First-principles data

Formula  Symmetry  Functional  Average electron effective mass [m0]
monoclinic C14H20N2O2S  P2_1  r2SCAN+rVV10  15.00
trigonal Cr2NaCs3Cl9  P-3m1  r2SCAN+U+rVV10  0.77
hexagonal AlFeCe3S7  P6_3  r²SCAN  8.70
rhombohedral KRb3Cs4H8  R-3m  r2SCAN+rVV10  0.51
monoclinic AgCu4As3O12  C2/c  r²SCAN  13.00
triclinic Na5P3O10·6H2O  P-1  r2SCAN+rVV10  0.54
orthorhombic ZnAg2RbF5  Immm  r²SCAN  0.49
monoclinic AlCl3  C2/m  r2SCAN+rVV10  1.10
triclinic VCaO3  P-1  r2SCAN+U  5.50
orthorhombic Ag3Tb2CsSe5  Cmcm  r2SCAN+rVV10  0.24
AgCrO4  P21/c  r²SCAN  2.10
cubic Li4Be3P3O12Br  P-43n  r²SCAN  0.54
Na5TlF8  I-4  r²SCAN  0.83
hexagonal Rh2Rb3Br9  P6_3/mmc  r2SCAN+rVV10  1.30
rhombohedral CrCuF6  R-3  r2SCAN+U  9.30
K2InGaF6  R-3  r²SCAN  1.10
monoclinic Pu2URb2Se6  C2/m  r2SCAN+rVV10  7.60
monoclinic NbLi2O3  C2/m  r²SCAN  2.20
WMoTeSe3  P-6m2  r2SCAN+rVV10  0.77
orthorhombic TaTl5S4Cl2  Amm2  r2SCAN+rVV10  0.89
triclinic AgNpO5Se  P-1  r²SCAN  16.00
triclinic PuCuH2Cl8  P-1  r2SCAN+rVV10  7.80
monoclinic CrSr2O5  C2/m  r²SCAN  11.00
CPO2NF2  I-4  r2SCAN+rVV10  8.90
CrAsO4  I41md  r2SCAN+U  0.48
monoclinic HgAg2SiTeS3  Cm  r2SCAN+rVV10  0.21
monoclinic CuYTe2  P2/m  r2SCAN+rVV10  0.31
CuZn(SeO3)2  P21/c  r²SCAN  6.90
triclinic C22H40N10O8  P-1  r2SCAN+rVV10  9.90
monoclinic Pu2BiK3S6  C2/m  r2SCAN+rVV10  19.00
tetragonal MoInSbO6  P4_2nm  r²SCAN  7.90
Ca2ScTaO6  P21/c  r²SCAN  1.00